1. Sc6SnGeS4 [C2/m]: HSE12s density of states within about 0.4 eV of the Fermi level 0.414 states/eV per atom